DFT results

## fluorinated (-111) facet of m-ZrO2 carrying 18.0 F per square nanometre, reaction Zr(NH2)2* + 2 F* → Zr vacancy + ZrF2(NH2)2(g) at a top Zr atom (originally bonded to 6 F; already out on the surface, 6.4 Å from its lattice site), in a rebuilt form of the surface, 1.33 nm² cell
RPBE//r2SCAN+rVV10 results
remark: not checked against measurements; a state may be metastable; includes a rearrangement of the surface; the surface has many rebuilt forms, and lower ones may exist; the surface is metastable, as it has a lower form
E_des of the etch product: -0.43 eV

## α-AlF3(01-12), six-coordinated site, reaction Al(OH)* + 2 F* → Al vacancy + AlF2(OH)(g) at a top Al atom (originally bonded to 6 F), 1.92 nm² cell
HSE06-D3(BJ)//r2SCAN+rVV10 results
remark: not checked against measurements
E_des of the etch product: 5.67 eV